{"formula": "Ir(111)-(2×2) with 0.25 ML of O in fcc sites", "case": "surface Ir atom (bonded to 9 Ir, and to C of the adsorbate; 1.0 Å below the adsorbate-free surface's top heavy atom) beside intact adsorbed Mo(CO)6, surface coverage 0.98 nm⁻²", "xc": "PBEsol ΔSCF on r2SCAN+rVV10 geometries", "remark": "its lab check passed, but had no case like this; partly dissociated, with a bond stretched by over 18%; at best metastable, as a reacted form is lower; a bond of the surface opens", "Ir 4f7/2 BE (vs. EF, one-point calibration to experiment) [eV]": 61.12, "Ir 4f7/2 binding energy shift relative to the substrate peak [eV]": 0.31}